formula, space group, case, theory, calculated E_g [eV], experiment
C28H30O2S2, "P-1, #2", -, r2SCAN+D3(BJ), 0.77, -
niggliite (PtSn), -, (11-20) plane strained biaxially by +2.25%, GGA-PBEsol, 0.00, "unstrained PtSn (B8_1, P63/mmc): band gap = 0 eV (a metal, no gap)"
MnFe5Pd2, Pmmm, -2% biaxial strain in the (001) plane, GGA-PBEsol, 0.00, -
BaCaTaNbO6, F-43m, +1% uniaxial strain along [001], HSE06 hybrid DFT, 0.00, -
MgCdSe2, I-42d, -, HSE06 hybrid DFT, 2.50, -
beta-SnSe, Cmcm, at 0.5 GPa, HISS, 0.56, SnSe (Pnma) at ambient pressure: band gap = 0.9 eV (indirect)
AuAlS2, P42/m, -, M05-2X, 6.76, -
K2CaPbBr6, "Fm-3m, #225", -, DSH, 5.90, -
Fe2CoGe, "F-43m, #216", "+2% strain along [001], no Poisson relaxation", rMS-RPBEl, 0.00, -
Ba3Hf2S7, I4/mmm, -, B3LYP, 1.94, -
CaLa5S8, "I-4, #82", -, DFT-LDA, 0.00, -
TaRhAu, "I4mm, #107", -, HSE12s, 0.00, -